DFT results

Compound; Symmetry; Functional; Volume [Å3/atom]
ZnCdO2; P4/mmm; SevenNet-0 (machine-learned potential); 12.1
YGe2; P6/mmm; DFT-PBEsol; 20.9